Calculated properties

Task: estimate the r²SCAN+rVV10 result for 119Sn Mössbauer spectroscopy of RbKSnSe2S (P-1, no. 2).
Answer: Sn IS vs. CaSnO3 or SnO2 1.45 mm/s, quadrupole splitting ΔEQ of Sn 1.25 mm/s, zz component of the Sn electric-field-gradient tensor in its principal axis system 13.1 ×10²¹ V/m² and Sn quadrupolar asymmetry parameter ηQ 1

Task: estimate the r2SCAN result for Sc4Pd7Ge6 (Im-3m, no. 229).
Answer: dNN(Pd–Ge) 2.57 Å and dNN(Sc–Pd) 2.92 Å

Task: estimate the r2SCAN result for DyAl2Si2 (P-3m1, no. 164) (remark: metallic, and in good metals electrons carry most of the heat).
Answer: Pugh ratio (K/G) 1.80, longitudinal wave speed cL 5.69 km s⁻¹, transverse elastic wave velocity vt 3.22 km s⁻¹, Debye sound velocity vD 3.58 km s⁻¹, Debye temperature 393 K and minimum lattice thermal conductivity 0.92 W/mK

Task: estimate the r²SCAN+rVV10 result for SrGaAs (Pnma, no. 62).
Answer: 400–700 nm absorption cross section per volume of a sphere in water in the small-particle limit 9.4 μm²/μm³ and 700–1350 nm absorption cross section per volume of a sphere in water in the small-particle limit 4.8 μm²/μm³

Task: estimate the r2SCAN result for Cs4AgAu3 (Pmm2, no. 25).
Answer: mean Bader atomic volume of cesium 41.6 Å3, mean Bader atomic volume of silver 38.8 Å3 and mean Bader atomic volume of gold 40.5 Å3

Task: estimate the r2SCAN result for Nb2PtSi2 (C2/m, no. 12).
Answer: mean atomic volume 15.5 Å³/atom

Q: What does r²SCAN+rVV10 give for Cs2NiFeS4 (Fddd, no. 70)?
A: The DOS effective mass md* of the conduction band is 5.8 mₑ, the effective density of states at the conduction band edge at room temperature is 3.5e+20 per cm³, the energy distance to the next-lowest conduction band with the same spin orientation is 0.10 eV, the hole mass is 1.1 mₑ, the mh* (DOS) is 5.6 mₑ and the hole effective density of states (Nv) at room temperature is 3.3e+20 per cm³.

Q: What does r2SCAN give for Li3MnNp3Se8 (R-3m)?
A: The ρλ along the worst axis is 166 ×10⁻¹⁶ Ω m² and the transport spin polarization is 100 %.

Q: What does r2SCAN give for FeRh5Ir2 (I4/mmm)?
A: The G-modulus is 160 GPa, the modulus of elasticity is 402 GPa, the Poisson coefficient is 0.26, the density is 14.4 g/cm^3, the bulk modulus B is 279 GPa and the universal anisotropy is 0.31.

Task: estimate the HSE06 result for Cs2LiIr(CN)6 (Fm-3m).
Answer: calculated direct band gap 7.11 eV, calculated Eg^SOC 6.44 eV and calculated lowest direct bandgap including spin-orbit interaction 6.81 eV

Q: What does r2SCAN give for BaAuIn (P-62m, no. 189)?
A: The unscreened Drude plasma frequency ħω_p is 3.48 eV, the unscreened plasma energy (minimum over polarisation directions) is 3.38 eV, the lowest volume plasmon energy Ep is 9.01 eV, the localized surface plasmon resonance quality factor −ε1/ε2 at 633 nm is 0.52, the solar energy absorption of an opaque layer is 41 % and the visible transmittance T_vis at a film thickness of 10 nm is 39 %.

Q: What does r²SCAN+rVV10 give for RbHIBr (Pm, no. 6)?
A: The zz component of the Rb electric-field-gradient tensor in its principal axis system is -0.90 ×10²¹ V/m², the Rb quadrupolar asymmetry parameter ηQ is 0.68, the Rb quadrupolar coupling magnitude is 2.89 MHz, the highest NQR transition frequency for Rb is 1.55 MHz, the zz component of the H electric-field-gradient tensor in its principal axis system is 0.54 ×10²¹ V/m² and the H quadrupolar asymmetry parameter ηQ is 0.00.